First-principles data

Formula & Space group & System & experiment & Method & Remark & Result \\
\hline
CrAl3 & I4/mmm & - & - & HSE06 & not the ground state & DOS near EF (about ±0.2 eV) 0.289 states/eV per atom; spin polarisation near the Fermi level -27.39 %; largest local magnetic moment (spin contribution) 3.262 μ_B \\
titanium molybdenum carbide Ti2MoC & C2/m, monoclinic & lattice parameters set to Ti2NbC values & - & r2SCAN & - & DOS near EF (about ±0.2 eV) 0.991 states/eV per atom; mean Fermi velocity ⟨vF⟩ 2.775 10⁵ m/s; ħω_p (directional average) 4.251 eV; ρ0λ averaged over transport directions 8.288 10⁻¹⁶ Ω m² \\
Ba-Ag-Zn-Ga compound BaAgZn2Ga & Imm2, orthorhombic & - & - & r2SCAN & - & DOS near EF (about ±0.2 eV) 0.425 states/eV per atom; ħω_p (directional average) 4.257 eV; ρ0λ averaged over transport directions 20.09 10⁻¹⁶ Ω m² \\
Ti-Ga-Al compound TiGa2Al3 & P-4m2, tetragonal & - & - & HISS & - & DOS near EF (about ±0.2 eV) 0.239 states/eV per atom \\
ZnGePAs & R3m, rhombohedral & - & - & r2SCAN & - & DOS near EF (about ±0.2 eV) 0.043 states/eV per atom \\
yttrium gold germanide YAu3Ge & P4mm, tetragonal & - & - & GAM & - & DOS near EF (about ±0.2 eV) 0.564 states/eV per atom \\
IrPtCuGa & F-43m & - & - & optB88-vdW & - & DOS near EF (about ±0.2 eV) 0.359 states/eV per atom; mean Fermi velocity ⟨vF⟩ 5.958 10⁵ m/s \\
AsP & P-3m1, trigonal & pressure: 4 GPa & - & LDA (VWN) & - & DOS near EF (about ±0.2 eV) 0.176 states/eV per atom; mean Fermi velocity ⟨vF⟩ 8.485 10⁵ m/s \\
Na2Rh & Fm-3m & at 4 GPa & - & TASK & doubtful: the run may have ended in a false, metastable or unconverged electronic or spin state & DOS near EF (about ±0.2 eV) 1.381 states/eV per atom; mean Fermi velocity ⟨vF⟩ 1.739 10⁵ m/s; spin polarisation near the Fermi level -50.97 %; largest local magnetic moment (spin contribution) 0.287 μ_B \\
Nb-Ru-Mo compound NbRu2Mo3 & Amm2, orthorhombic & - & - & HISS & - & DOS near EF (about ±0.2 eV) 0.534 states/eV per atom \\
lanthanum manganese zinc nitride La6MnZnN2 & I4/mmm, tetragonal & - & - & vdW-DF2 & - & DOS near EF (about ±0.2 eV) 0.980 states/eV per atom; spin polarisation near the Fermi level -7.20 %; largest local magnetic moment (spin contribution) 3.692 μ_B \\
Cd-Cu compound Cd4Cu & I4/mmm, tetragonal & - & - & r2SCAN+SOC & - & DOS near EF (about ±0.2 eV) 0.330 states/eV per atom \\
Mo4AuC2As & P-6m2, hexagonal & lattice parameters set to Ta4AuC2As values & - & HSE06 & - & DOS near EF (about ±0.2 eV) 0.474 states/eV per atom \\
WC-type NbN & - & under uniaxial strain of -1% in the [11-20] direction & - & LDA & - & DOS near EF (about ±0.2 eV) 0.125 states/eV per atom; strain energy per atom 2.019 meV/atom; uniaxial stress (tension positive) -5.737 GPa \\
calcium cobalt boride CaCo3B2 & P6/mmm, hexagonal & - & - & MS-PBEl & - & DOS near EF (about ±0.2 eV) 0.264 states/eV per atom \\
Sn2S2SeTe & P3m1, trigonal & lattice parameters set to Zr2S2SeTe values & - & HSE06 & - & DOS near EF (about ±0.2 eV) 0.149 states/eV per atom \\
Zr-Pd-Au compound ZrPd2Au & I4/mmm, tetragonal & pressure: 20 GPa & - & PBEsol & - & DOS near EF (about ±0.2 eV) 0.296 states/eV per atom; mean Fermi velocity ⟨vF⟩ 6.277 10⁵ m/s \\
tantalum selenide Ta2Se3 & P21/m, monoclinic & - & - & r2SCAN+SOC & - & DOS near EF (about ±0.2 eV) 0.373 states/eV per atom \\
Mn-Al compound MnAl & P4/mmm, tetragonal & - & MnAl (τ, P4/mmm): ordered moment 1.94 μB (for Mn) & HSE06 & - & DOS near EF (about ±0.2 eV) 0.318 states/eV per atom; spin polarisation near the Fermi level -55.66 %; largest local magnetic moment (spin contribution) 3.900 μ_B \\
WPtAg & P4/nmm & -2.4% biaxial strain in the (001) plane & - & r2SCAN & - & DOS near EF (about ±0.2 eV) 0.476 states/eV per atom; strain energy per atom 23.23 meV/atom; direction-averaged in-plane stress σip (positive for tension) -9.173 GPa \\
zirconium nickel arsenide ZrNi2As2 & I4/mmm, tetragonal & - & - & MS-PBEl & - & DOS near EF (about ±0.2 eV) 0.502 states/eV per atom \\
PdSi2 & I4/mcm & on the lattice of CoSi2 & - & WC & - & DOS near EF (about ±0.2 eV) 0.232 states/eV per atom \\
Ru-Pd-Ni compound RuPdNi2 & P4/mmm, tetragonal & - & - & r2SCAN+rVV10 & doubtful: a missing or small moment may come from starting with too little spin, or none & DOS near EF (about ±0.2 eV) 1.611 states/eV per atom; mean Fermi velocity ⟨vF⟩ 2.758 10⁵ m/s \\
Al7Sb & P-6m2 & - & - & OFR2 & - & DOS near EF (about ±0.2 eV) 0.488 states/eV per atom \\
Gd-Sn-Al compound GdSnAl3 & I4mm, tetragonal & lattice parameters set to GdGaAl3 values & - & PBEsol+SOC & - & DOS near EF (about ±0.2 eV) 0.597 states/eV per atom; largest local magnetic moment (spin contribution) 6.678 μ_B; highest atom-resolved orbital moment mL in absolute value 0.143 μ_B \\
Mo-Rh-Cu compound Mo2RhCu & P4/mmm, tetragonal & lattice parameters set to Mo2RhPt values & - & PBEsol & - & DOS near EF (about ±0.2 eV) 1.069 states/eV per atom; mean Fermi velocity ⟨vF⟩ 3.485 10⁵ m/s \\
AuGeAs2 & C2/m & +1% biaxial strain in the (100) plane & - & r2SCAN & - & DOS near EF (about ±0.2 eV) 0.308 states/eV per atom; mean Fermi velocity ⟨vF⟩ 9.173 10⁵ m/s; strain energy per atom 1.889 meV/atom; direction-averaged in-plane stress σip (positive for tension) 1.465 GPa \\
Y-Ni-Zn compound Y2NiZn & Fm-3m, cubic & - & - & SOGGA & - & DOS near EF (about ±0.2 eV) 0.591 states/eV per atom; mean Fermi velocity ⟨vF⟩ 4.370 10⁵ m/s; GH 37.47 GPa; Hill Young's modulus EH 97.27 GPa; elastic stiffness coefficient c11 128.7 GPa; elastic stiffness coefficient c12 55.99 GPa \\
Au-Cd compound AuCd5 & P-62m, hexagonal & - & - & PBEsol & - & DOS near EF (about ±0.2 eV) 0.201 states/eV per atom; GH 27.80 GPa; Hill Young's modulus EH 74.89 GPa; elastic stiffness coefficient c11 108.4 GPa; elastic stiffness coefficient c12 55.58 GPa; elastic stiffness coefficient c13 75.01 GPa \\
Ag-Cu-In compound Ag3Cu2In & P-6m2, hexagonal & - & - & mBEEF & - & DOS near EF (about ±0.2 eV) 0.229 states/eV per atom \\
ZnNbF6 & P312 & at 15 GPa & - & PBEsol & - & DOS near EF (about ±0.2 eV) 1.131 states/eV per atom \\
silver copper antimonide AgCuSb2 & Amm2, orthorhombic & - & - & MS-PBEl & - & DOS near EF (about ±0.2 eV) 0.376 states/eV per atom; mean Fermi velocity ⟨vF⟩ 7.369 10⁵ m/s \\